Simulation summary

M06-SX run on orthorhombic Cs2CuMnI3Cl3 (Fmm2) finished: magnetization M = 0.40 μ_B/atom
BEEF-vdW run on Mg3La2Co2 (C2/m), (100) surface, 5.0 Å film finished: magnetization M = 0.00 μ_B/atom
PBEsol run on (100) tetragonal GdRuSi surface (P4/nmm), 4.2 Å thick film finished: magnetization M = 2.37 μ_B/atom
r²SCAN run on Co3Ni3In2 (Fmmm) finished: magnetization M = 0.66 μ_B/atom
HSE06 run on (11-20) trigonal Rh2Co3Ni surface (P3m1), 7.7 Å thick film finished: magnetization M = 1.57 μ_B/atom
HSE06 run on monoclinic GdMnSb2O8 (P2) finished: magnetization M = 0.92 μ_B/atom
PBEsol run on rhombohedral Co3Al4 (R3m) finished: magnetization M = 0.42 μ_B/atom
r²SCAN run on USb (Pm-3m) finished: magnetization M = 1.51 μ_B/atom
PBEsol run on D019 TiCo3 finished: magnetization M = 0.68 μ_B/atom
r²SCAN run on ScTiGe4, (010)-oriented film, approximately 9 Å thick, indexed in the ordered unit cell, with La on the outermost Sc sites finished: magnetization M = 0.07 μ_B/atom
LDA run on triclinic Sr2IrBiO6 (P-1) (remark: not the ground state) finished: magnetization M = 0.08 μ_B/atom
HSEsol run on (11-20) rhombohedral GdTlSe2 surface (R-3m), 8.3 Å thick film finished: magnetization M = 1.75 μ_B/atom